First-principles data

rigid-ion Morse (force field) predicts that a NiTi2O5(001) slab (space group Cmcm) (14.8 Å film) has a surface energy σ of 1.44 J m⁻².
PBEsol gives a HfFeNiSi2(100) slab (space group I-4m2) (7.4 Å film) a surface energy σ of 2.72 J m⁻².
HSE06 gives the (10-10) surface of FeCo3Ni3 (space group P63/m) (11.3 Å film) (remark: doubtful: it includes the strain energy of another functional's geometry) a surface energy σ of 1.79 J m⁻².
LDA gives a MgCdZnS3(10-10) slab (space group P63mc) (6.9 Å film) (remark: doubtful: it includes the strain energy of another functional's geometry) a surface energy σ of 0.92 J m⁻².